Calculated properties

According to r²SCAN, Au7InGe2 (space group I4/mmm) has a unscreened plasma energy of free electrons of 6.97 eV, a least unscreened plasma energy over polarisations of 6.61 eV, a lowest plasmon of 11.01 eV, a plasmonic quality −ε1/ε2 at 633 nm of 1.3, a sunlight absorbed by an opaque piece of 24 % and a daylight through a 10 nm film of 31 %. According to r2SCAN+rVV10, C10H10AuCl5N2 (space group Ibam) has an electron density of states mass of 3.2 m_e, an effective density of conduction states at 300 K of 1.4e+20 per cm³, a distance to the next conduction band of 0.29 eV, a hole mass of 4.0 m_e, a hole density of states mass of 10 m_e and an effective density of valence states at 300 K of 8.5e+20 per cm³. According to r²SCAN, LaNiZn2Ga (space group Imm2) has an elastic constant (C44) of 42.9 GPa, an elastic constant (C55) of 36.5 GPa and an elastic constant (C66) of 1.8 GPa. According to r2SCAN+rVV10, NaCu2AuCl8 (space group P2/m) has a sizes of spin moments (with spin-orbit coupling, Cu) of 0.56 μB.